First-principles data

DFT-r2SCAN run on Ca4Rh7P6 (Im-3m) finished: first-neighbor distance r(Rh–P) = 2.46 angstrom, first-neighbor distance r(Ca–Rh) = 2.88 angstrom
DFT-r2SCAN run on CoPt3 (Pmmm) finished: dNN(Pt–Pt) = 2.64 angstrom, first-neighbor distance r(Co–Pt) = 2.70 angstrom
DFT-r2SCAN run on La2Mg6Ag (C2/m) finished: mean atoms-in-molecules (AIM) charge on La = 0.86 e, mean atoms-in-molecules (AIM) charge on Mg = 0.32 e, mean atoms-in-molecules (AIM) charge on Ag = -3.15 e
r2SCAN + spin-orbit coupling run on RuRhPt6 (C2/m) finished: magnetic anisotropy energy density = 0.98 MJ/m³, magneto-crystalline anisotropy energy E_MCA = 0.37 meV per magnetic atom, magnetocrystalline anisotropy field μ₀H_A = 8.7 T, magnetic hardness parameter κ = 3.92, theoretical maximum energy product = 16 kJ/m³, spin magnetization = 0.28 T
DFT-r2SCAN run on La2RuGe3 (Fmmm) finished: worst-axis ρ0λ = 35.8 ×10⁻¹⁶ Ω m²
DFT-r2SCAN run on Sr4Ge3Si (Pmm2) finished: Sr 4d partial density of states at the Fermi level per eV per Sr atom = 0.30, Ge 4s partial density of states at the Fermi level per eV per Ge atom = 0.028, Ge 4p partial density of states at the Fermi level per eV per Ge atom = 0.15, Si 3p partial density of states at the Fermi level per eV per Si atom = 0.13
DFT-r2SCAN run on MgAu6Sn (P4/mmm) finished: 11 component of the elastic stiffness tensor in Voigt notation = 139 GPa, 12 component of the elastic stiffness tensor in Voigt notation = 115 GPa, 13 component of the elastic stiffness tensor in Voigt notation = 108 GPa, 33 component of the elastic stiffness tensor in Voigt notation = 120 GPa, 44 component of the elastic stiffness tensor in Voigt notation = 5.4 GPa, 66 component of the elastic stiffness tensor in Voigt notation = 20.6 GPa
DFT-r2SCAN run on SrIrO4 (C2/c) finished: average electron effective mass = 2.50 m_0